Calculated properties

| Formula | Space group | Theory | ⟨q_Bader⟩ (N) [e] |
|---|---|---|---|
| Ta2N (ditantalum nitride) | P-31m | r²SCAN | -1.85 |